{"formula": "C8H14N4O6P2", "sg": "P-1", "xc": "r²SCAN+SOC", "r2SCAN Eg w/ SOC [eV]": 3.27}
{"formula": "C11H16O2", "sg": "No. 4", "xc": "r²SCAN+SOC", "r2SCAN Eg w/ SOC [eV]": 3.52}